Within PET-OMat-S (machine-learned potential), a lead-on-indium substitution (site 2 of 2) in Sc<sub>12</sub>ZnIn<sub>3</sub> (space group P4/mmm, no. 123) (1 in every 6 substituted) is found to have an energy of substitution of 0.05 eV.

LiAgCu<sub>16</sub> (space group C2/m, no. 12) was studied in DFT-r2SCAN, where its average nearest-neighbor distance around Li (CN = 12) equals 2.565 Å and its average nearest-neighbor distance around Ag (CN = 12) equals 2.607 Å.

A (11-20) slab of V<sub>2</sub>CSn MAX phase (space group P6<sub>3</sub>/mmc, no. 194) (4.6 Å thick layer) was studied in rev-vdW-DF2, where its WF equals 4.10 eV.

A (001) slab of YAl (space group Cmcm, no. 63) (4.4 Å thick layer) was studied in DFT-HSE06 (remark: doubtful: it includes the strain energy of another functional's geometry), where its γ<sub>surf</sub> equals 1.26 J m⁻².

LuMn2C2 (space group Fddd) was studied in MACE-MPA-0 (machine-learned potential), where its Debye temperature Θ<sub>D</sub> from the average sound velocity equals 369.8 K.

Within DFT-PBEsol, a (100)-oriented slab of Ti<sub>2</sub>In<sub>5</sub> (thickness ≈ 10 Å, Zn substituted for the outermost In) is found to have a spin polarisation in the vicinity of the Fermi level of 6.91 % and a maximum local spin moment of 0.907 Bohr magnetons.

Sr<sub>2</sub>Sn<sub>3</sub>O<sub>8</sub> (space group C2/m, no. 12) was studied in DFT-r2SCAN, where its average electron effective mass equals 0.36 m_0.

Within DFT-HSE06, a (110) slab of Au<sub>4</sub>Si (space group I-42m, no. 121) (12.0 Å thick layer) is found to have an average DOS within approximately ±0.2 eV of the Fermi level of 0.096 states/eV per atom.

Within DFT-PBEsol, LiBaBiICl<sub>5</sub> (space group P1, no. 1) is found to have a formation enthalpy of -1.65 eV/atom.

Within DFT (LDA), CsRbCa<sub>2</sub>H<sub>6</sub> (space group Fm-3m, no. 225) is found to have a directionally averaged hole effective mass (harmonic mean) of 0.842 m_0, a Voigt–Reuss–Hill shear modulus of 22.20 GPa, an aggregate Young's modulus Y (VRH) of 52.95 GPa, a max. Γ phonon freq. (computed cell) of 1334 cm-1, a formation energy referenced to the Pm-3m phases of RbCaH<sub>3</sub> and CsCaH<sub>3</sub> of 0.614 meV atom⁻¹ and a ν<sub>H</sub> of 0.193.

A neutral gallium-on-rhodium antisite defect in VRh<sub>2</sub>Ga (space group P4/mmm, no. 123) (32-atom supercell, referenced to the pure elements) was studied in DFT-r2SCAN, where its E<sub>f</sub> equals 1.11 eV.

A neutral F vacancy (site 2 of 2) in InRhF6 (space group C2/m) (32-atom cell) was studied in HSE06+D3(BJ), where its theoretical largest energy gap near the Fermi level equals 2.740 eV, its theoretical HOMO-LUMO gap equals 2.740 eV, its total spin magnetic moment of the cell equals 1 Bohr magnetons and its maximum local spin moment equals 0.705 Bohr magnetons.

Within DFT-PBEsol, a neutral Sc-on-Ir antisite in Sc2IrO6 (space group P42/mnm) (36-atom cell, from the pure elements) is found to have an E<sub>f</sub> of -4.54 eV.

Within HISS, Y<sub>2</sub>CuZn<sub>4</sub>Ga<sub>3</sub> (space group P-4m2, no. 115) is found to have an average DOS within approximately ±0.4 eV of the Fermi level of 0.261 states/eV per atom.

In<sub>5</sub>GaN<sub>4</sub>As<sub>2</sub> (space group P1, no. 1) was studied in DFT-r2SCAN, where its a equals 3.706 Å, its lattice parameter b equals 6.126 Å and its length of lattice vector c equals 9.947 Å.

Within DD-RSH-CAM, neutral copper in an interstitial position in Sr<sub>2</sub>MgS<sub>3</sub> (space group P-3m1, no. 164) (24-site supercell) (remark: doubtful) is found to have a total spin magnetic moment of the cell of 0.500 Bohr magnetons and a maximum local spin moment of 0.017 Bohr magnetons.

A (110) slab of ScHfAg (space group Pnma, no. 62) (8.5 Å thick layer) was studied in DFT-r2SCAN, where its WF equals 3.39 eV.

Within HSE06+D3(BJ), a neutral vacant sulfur site (site 5 of 5) in Sn<sub>2</sub>Pt<sub>2</sub>S<sub>5</sub>Se<sub>3</sub> (space group Pm, no. 6) (24-atom supercell, referenced to the pure elements) (remark: doubtful: it includes the strain energy of another functional's geometry) is found to have an E<sub>f</sub> of 2.64 eV.

Within MVS, a sheet of Li2ThBr6 (space group P-31m) (1 layer) is found to have an IP of 8.19 eV.

Within DFT-PBEsol, the (11-20) surface of In2Al3P5 (space group R3m) (4.0 Å film) is found to have an EA of 3.78 eV.

A neutral vacant strontium site in SrMoF<sub>6</sub> (space group Fm-3m, no. 225) (32-site supercell) was studied in DFT-PBEsol (remark: doubtful: the average over energy may be far from the value at the Fermi level itself, and can even change the other way), where its average DOS within approximately ±0.4 eV of the Fermi level equals 0.444 states/eV per atom.

Within DFT-PBEsol, a (100) slab of BaIrNiAs<sub>2</sub> (space group I-4m2, no. 119) (8.0 Å thick layer) is found to have a γ<sub>surf</sub> of 0.75 J m⁻².

RbDyO2 (space group R-3m) was studied in DFT-r2SCAN, where its average DOS within approximately ±0.2 eV of the Fermi level equals 1.078 states/eV per atom, its mean Fermi speed equals 0.564 10⁵ m/s, its spin polarisation in the vicinity of the Fermi level equals -100 % and its maximum local spin moment equals 4.889 Bohr magnetons.

Within DFT-PBEsol, Zr2WSi2 (space group P4/mbm) (remark: without LO-TO splitting) is found to have a highest-frequency Γ mode without LO–TO splitting of 450 cm-1.